Computed values

HSE06-D3(BJ)//r²SCAN+rVV10 gives the reaction ZnEt2 → ZnEt* + Et* (dissociative adsorption) on clean (-111) face of m-ZrO2 (1.33 nm² cell) (remark: the saddle may be that of another motion) a calculated band gap of the thin slab at the transition state (surface states included) of 3.51 eV.